Q: What does ωB97X-D3(BJ) give for gaseous TaF4(OSiMe3)⁻ (doublet, anion of: tetrafluoro(trimethylsiloxo)tantalum)?
A: The Hirshfeld charge on the Ta atom is 0.64 e, the least positive Hirshfeld charge on one F atom is -0.32 e, the most positive Hirshfeld charge on one F atom is -0.30 e, the Hirshfeld charge on the trimethylsiloxo ligand is -0.42 e, the Hirshfeld spin population on the Ta atom is 0.83 and the lowest Hirshfeld spin population on one F atom is 0.01.

Q: What does r2SCAN-D4//ωB97X-D3(BJ) give for the reactant complex of the gas-phase oxidative addition Ir(acac)(CO) + H2 → IrH2(acac)(CO) (singlet; acac: acetylacetonate) (remark: not checked against measurements)?
A: The enthalpy at 298 K relative to the separated reactants is -1.2 kJ/mol.

Task: estimate the LAK on r2SCAN geometries result for an In atom (neighbours O at 2.03, 2.14 and 2.27 Å; H at 1.94 Å; nearest metal In at 2.99 Å; 1.79 Å from the defect) at an O vacancy holding one H (charge 0; as H on metal; the missing O was bonded to 2 In and 2 Zn; nearest metals In at 1.8 Å, In at 2.2 Å, Zn at 2.3 Å, Zn at 2.5 Å and Ga at 4.0 Å) in low-density amorphous InGaZnO4 (5.24 g/cm³) (remark: a learned potential made the glass; this form is never the stable one in HSE06).
Answer: net s spin on the atom (in its PAW sphere) 0.029 electrons, net p spin on the atom (in its PAW sphere) 0.015 electrons and net d spin on the atom (in its PAW sphere) 0.004 electrons

Task: estimate the r2SCAN result for an interstitial H atom at the (10-10) inversion domain boundary (IDB* structure) in zinc(II) oxide (ZnO) (P6_3mc, #186) (charge +1) (remark: not checked against measurements).
Answer: segregation energy (on the lowest site in the fault, negative if bound) -0.365 eV